Calculated properties

compound & space group & method & result \\
\hline
SrMgPt & P$\bar{6}$2m & r²SCAN & reflection dip wavelength λ$_{dip}$ 420 nm; dip reflectance 38 % \\
BaCu4SbP2 & P4/mmm & r²SCAN & compression modulus 74 GPa \\
Zn$_{3}$InGaO$_{6}$ & Cm & r²SCAN & compression modulus 163 GPa \\
Y$_{2}$CoSi & P2$_{1}$/m & r²SCAN & yttrium 4d occupation number per atom 2.1; occupied Y 4d band center relative to the Fermi level -1.83 eV; cobalt 3d occupation number per atom 7.8; occupied Co 3d band center relative to the Fermi level -1.99 eV; silicon 3p occupation number per atom 3.3; occupied Si 3p band center relative to the Fermi level -2.40 eV \\
Ca$_{2}$(SO$_{3}$)$_{2}$·H$_{2}$O & Pbcn & r²SCAN & H quadrupolar coupling constant C$_{Q}$ (absolute value) 0.242 MHz; highest nuclear quadrupole resonance frequency of hydrogen 0.188 MHz; S-site V$_{zz}$ -19.7 ×10²¹ V/m²; asymmetry parameter η of the S EFG tensor 0.03; S quadrupolar coupling constant C$_{Q}$ (absolute value) 33.0 MHz; highest nuclear quadrupole resonance frequency of sulfur 16.5 MHz \\
EuH$_{2}$P$_{2}$O$_{7}$ & C2/c & r²SCAN & electron effective mass for density of states calculations 0.33 mₑ; effective density of states for electrons at T = 300 K 4.7e+18 cm⁻³; ΔE to next CB (same spin) 1.32 eV; separation between E$_{c}$↑ and E$_{c}$↓ 0.18 eV; m$_{h}$* (DOS) 36 mₑ; valence band effective density of states N$_{v}$ at 300 K 5.4e+21 cm⁻³ \\
TiSnBi & Fddd & r²SCAN & Drude plasma frequency 3.35 eV; root mean square (RMS) electron velocity on the Fermi surface 4.35 ×10⁵ m/s; product of resistivity and mean free path 20.5 ×10⁻¹⁶ Ω m²; minimum plasma frequency 2.65 eV; largest intraband plasma frequency 3.69 eV; ρλ product along the best axis 17.7 ×10⁻¹⁶ Ω m² \\
Sr2CoTaO6 & C2/m & r2SCAN+U & heat of formation -2.9 eV atom⁻¹ \\